Computed values

With DFT-LDA, we obtain for a perovskite SrZrO3 supercell of 8 formula units with 1 Zr replaced by Y and 1 H added interstitially (lowest arrangement found, stress-free, space group P1, pseudocubic axes a ≤ b ≤ c) (remark: not checked against measurements; includes local shifts around the defects) an average polar displacement of Zr along a of 0.015 Å, a polar displacement parallel to b averaged over zirconium sites of 0.009 Å and an average Zr polar off-centering along c of 0.005 Å.